Computed values

Ti2ZrSe6 (space group R-3, no. 148) by r2SCAN+D3(BJ) (remark: without LO-TO splitting) → highest-frequency Γ mode without LO–TO splitting 286 cm-1
MgAuSn (space group F-43m), on the lattice of MgCuSn by hybrid DFT (HSE06) → computed band gap Eg 0.0 eV
Ag2Y3Lu (space group P4/mmm, no. 123) by DFT (PBEsol) → bulk elastic modulus 60 GPa
Sr4Te2BrCl3 (space group Cm, no. 8) by r2SCAN+rVV10 → formation energy referenced to the P-3m1 phases of Sr2TeBr2 and Sr2TeCl2 5.271 meV/atom
Zn3Al (space group R-3m, no. 166) by vdW-DF-cx (remark: doubtful: the cells may differ in a second way, such as a distortion that only some of them made, so their differences needn't come from the stated change) → min. optical phonon freq. at Γ (imag. as negative) 101.1 cm-1
Ni3PtSe6 (space group R3, no. 146) by DFT (r2SCAN) (remark: without LO-TO splitting) → highest-frequency Γ mode without LO–TO splitting 242 cm-1
Ni2HfZrGe4 (space group P4mm, no. 99) by SCAN+rVV10 → electronic density of states near the Fermi level (within about 0.2 eV) 0.573 states/eV per atom
AuNb4 (space group C2/m, no. 12) by DFT (PBEsol) → min. optical phonon freq. at Γ (imag. as negative) 59.30 cm-1
Ta2AlLuO8 (space group Imm2, no. 44) by DFT (r2SCAN) → enthalpy of formation -3.3 eV per atom
Rh3Ru (space group P-6m2, no. 187) by DFT (PBEsol) → a-axis length 2.689 Å, cell parameter along the c axis 8.615 Å, calculated density 12.61 g cm⁻³, average nearest-neighbor distance 2.639 Å
AlHf4PC2 (space group P-6m2, no. 187) by PET-MAD-S 1.6 (machine-learned potential) → min. optical phonon freq. at Γ (imag. as negative) 70.75 cm-1
CuCo2Y2 (space group Immm, no. 71) by PBEsol+DMFT → highest long-lived on-site d-electron moment in the paramagnetic (PM) phase 0.279 Bohr magnetons, largest instantaneous d-electron local moment 1.433 Bohr magnetons, mass enhancement m*/m 1.394
Zn6S5Se (space group R3m, no. 160) by DFT (r2SCAN) → computed minimum direct energy gap 2.174 eV
Mo2V5 (space group I4/mmm, no. 139) by hybrid DFT (HSE06) → enthalpy of formation -0.1 eV per atom
AgYSe2 (space group P3m1, no. 156) by PET-OMAD-S (machine-learned potential) → bulk elastic modulus 60 GPa
GeO2 (space group C2/c) by DFT (LDA) (remark: doubtful: it includes the strain energy of another functional's geometry) → enthalpy of formation -1.8 eV per atom [experiment: GeO2 (phase not stated): formation enthalpy -538 kJ/mol (298 K)]